1. gaseous [La(OSiMe3)3]2: PBE0-D3(BJ) shortest center-to-ligand La-O distance 2.180 angstrom, d_max(La-O), center to ligand 2.430 angstrom, central La atomic charge from intrinsic atomic orbitals 1.30 e, q(La) of the central atom from Bader analysis 2.22 e, M–M distance, where M is the central atom 3.807 angstrom